Calculated properties

Compound & Symmetry & System & Theory & Calculated band-gap energy [eV] \\
\hline
BiSbTe3 & C2/m & sheet, 2 layers & HSE06@PBE & 0.72 \\